## gas-phase reaction Ga(OtBu)3 → Ga(OH)(OtBu)2 + Me2C=CH2
transition-state theory on ωB97M-V//PBE0-D3(BJ) results
remark: not checked against measurements
log10 k$_{uni}$ (s⁻¹) in the high-pressure limit at 200 °C: -12.7
log10 k$_{uni}$ (s⁻¹) in the high-pressure limit at 300 °C: -7.9
log10 k$_{uni}$ (s⁻¹) in the high-pressure limit at 400 °C: -4.5

## gas-phase reaction Ti(OiPr)4 → TiH(OiPr)3 + Me2CO
transition-state theory on r2SCAN-D4//PBE0-D3(BJ) results
remark: not checked against measurements; the saddle lies below the separated products
log10 k$_{uni}$ (s⁻¹) in the high-pressure limit at 200 °C: -7.5
log10 k$_{uni}$ (s⁻¹) in the high-pressure limit at 300 °C: -3.8
log10 k$_{uni}$ (s⁻¹) in the high-pressure limit at 400 °C: -1.1